Simulation summary

## Zn2Cu9Ge (space group P4/mmm, #123), neutral Zn_{Ge} defect, relative to the pure elements, supercell of 48 atoms
r2SCAN+D3(BJ)-ATM results
formation energy: -0.33 eV

## K2HgCl4 (space group C2/m)
MACE-MPA-0+D3(BJ) (machine-learned potential) results
shear modulus (Hill average): 7.63 GPa
Young's modulus (Hill average): 20.01 GPa
Poisson's ratio (Hill average): 0.312
longitudinal speed of sound in a polycrystal: 2.857 km/s
transverse speed of sound in a polycrystal: 1.495 km/s
elastic Debye temperature: 161.6 K

## LiScTi2O6 (space group Pmc21), neutral Li vacancy, 40-atom cell
r2SCAN results
net spin moment of the cell: 1 μB
largest spin moment on one atom: 0.427 μB

## LaPd2O4 (space group I41/a), neutral La-on-Pd antisite, 28-atom cell, from the pure elements
TM results
remark: doubtful: it includes the strain energy of another functional's geometry
formation energy: -5.87 eV

## SrZrGeO5 (space group C2/c), neutral O vacancy (site 1 of 3), 32-atom cell, from the pure elements
r2SCAN+D3(BJ) results
remark: doubtful: it includes the strain energy of another functional's geometry
formation energy: 7.34 eV

## Pt6Y2P (space group C2/m, #12), neutral V_{Pt} defect (next to 1 P), relative to the pure elements, supercell of 36 atoms
PBEsol results
formation energy: 1.82 eV

## copper indium sulfide (CuInS2) (space group Pna21, #33), (010) slab, 11.6 Å thin film
HSE06 results
theoretical band gap: 1.77 eV
measured: bulk CuInS2 (chalcopyrite, I-42d): band gap 1.53 eV

## ZnHgCd2Te4 (space group R3m, #160), Li_{Hg} defect, 1 out of 4
r2SCAN results
theoretical widest gap near the Fermi level: 0.958 eV
theoretical gap between filled and empty levels: 0.000 eV